1. zinc beryllium sulfide ZnBeS2 in Pmc21, #26: r2SCAN r2SCAN-calculated ε_inf 5.21
2. lithium aluminum sulfide LiAlS2 in I-42d, #122: r2SCAN r2SCAN-calculated ε_inf 4.00
3. SiPSe in P21/c, #14: r2SCAN r2SCAN-calculated ε_inf 6.95
4. lead titanium iodide PbTiI6 in P-3m1, #164: r2SCAN r2SCAN-calculated ε_inf 4.41
5. PbGaF7 in C2/m: r2SCAN r2SCAN-calculated ε_inf 2.91
6. potassium indium oxide KInO2 in R-3m, #166: r2SCAN r2SCAN-calculated ε_inf 3.59
7. As6S5 in P1, #1: r2SCAN r2SCAN-calculated ε_inf 6.18
8. Cd2Ca8As2S7 in R-3m, #166: r2SCAN r2SCAN-calculated ε_inf 5.71